Calculated properties

When the (11-20) facet of O3-CoNaO2 (8.7 Å slab) is calculated with GGA-PBE, the ionization potential (IP) is 3.1 eV.
When TiGeSb (P4/nmm) is calculated with GGA-PBE, the D(E) averaged from about 0.2 eV below to about 0.2 eV above EF is 0.440 states/eV per atom.
We ran GGA-PBE on the (10-10) facet of AuPd (R-3m) (6.5 Å slab) and found that its work function φ is 5.2 eV.
We ran r²SCAN on the (100) facet of Ga6P3Sb2As (C2) (18.4 Å slab) and found that its E_vac − E_CBM is 4.1 eV.
When a film with its surfaces parallel to the (110) planes of AlFe (approx. thickness 8 Å, Ti instead of the outermost Al) is calculated with GGA-PBE, the spin polarization around the Fermi energy is -29.56 % and the largest on-site spin moment is 1.493 μ_B.
When TaAlCSi (R3m) is calculated with r²SCAN, the D(E) averaged from about 0.2 eV below to about 0.2 eV above EF is 0.251 states/eV per atom and the Fermi-surface average of vF is 6.713 10⁵ m/s.
When TiK2F6 (P-3m1) is calculated with HSE, the calculated largest energy gap near the Fermi level is 6.914 eV and the calculated E_LUMO − E_HOMO is 6.914 eV.
We ran HSE06@PBE on the (100) surface of SnSiO4 (Pmn21) (7.4 Å film) and found that its ionization potential (IP) is 7.9 eV.
We ran r²SCAN on the (11-20) surface of MgCdTe2 (P3m1) (9.2 Å film) and found that its calculated bandgap energy is 2.5 eV.
We ran GGA-PBEsol on the (110) facet of CsCl-type RbCl (13.7 Å slab) and found that its γ_surf is 0.2 J/m².
When bromine at the tellurium position (Br(Te)) (next to 3 Bi) in Ge2BiAsTe5 (P3m1) (x_Br = 20%) is calculated with rev-vdW-DF2, the cell parameter a is 4.290 Å, the c-axis lattice parameter is 16.98 Å, the average bond length at the dopant site (3 nearest neighbors) is 3.107 Å and the lattice volume change on a per-atom basis is 2.484 %.
We ran GGA-PBE on lead at the aluminum position (Pb(Al)) in CaF2-type Al2Pt (on 1 of 16 sublattice sites) and found that its cell parameter a is 6.002 Å, its average bond length at the dopant site (4 nearest neighbors) is 2.715 Å and its lattice volume change on a per-atom basis is 2.905 %.